Ga4Ge3O12 in C2/m, carriers: electrons
functional: HSE06 with spin-orbit coupling where it matters, over all directions
mean electron mass: 0.28 electron masses

apatite-type Sr5(AsO4)3F, carriers: electrons
functional: HSE06 with spin-orbit coupling where it matters, over all directions
mean electron mass: 0.46 electron masses

cubic beryllium telluride in No. 216
functional: r²SCAN+rVV10
mean electron mass: 0.37 electron masses

orthorhombic BaPbS2 in No. 38
functional: r²SCAN+rVV10, without spin-orbit coupling, over all directions
mean electron mass: 0.47 electron masses

zinc silicate phase II
functional: r²SCAN+rVV10
mean electron mass: 0.36 electron masses

LiMgZnAlS4 in I-4
functional: r²SCAN, without spin-orbit coupling, over all directions
mean electron mass: 0.41 electron masses

SrGa12O19 in P63mc
functional: HSE06 with spin-orbit coupling where it matters, over all directions
mean electron mass: 0.29 electron masses

tetragonal MgGa2SiN4 in No. 121
functional: r²SCAN, without spin-orbit coupling, over all directions
mean electron mass: 0.28 electron masses

tetragonal gallium vanadate in No. 82
functional: HSE06 with spin-orbit coupling where it matters, over all directions
mean electron mass: 1.99 electron masses

orthorhombic beryllium silicon nitride in No. 29
functional: r²SCAN, without spin-orbit coupling, over all directions
mean electron mass: 0.45 electron masses

orthorhombic LiZnSnSbO6 in No. 34
functional: r²SCAN+rVV10
mean electron mass: 0.32 electron masses

Mg3N2 in Ia-3
functional: r²SCAN, without spin-orbit coupling, over all directions
mean electron mass: 0.22 electron masses

orthorhombic Li2HgCl4 in No. 74
functional: r²SCAN+rVV10
mean electron mass: 0.46 electron masses

NdCuO2 in R-3m
functional: r²SCAN, over all directions
mean electron mass: 0.65 electron masses

monoclinic gallium orthoarsenate in No. 13
functional: r²SCAN+rVV10
mean electron mass: 0.41 electron masses

orthorhombic MgBe3Te4 in No. 31
functional: r²SCAN+rVV10, without spin-orbit coupling, over all directions
mean electron mass: 0.41 electron masses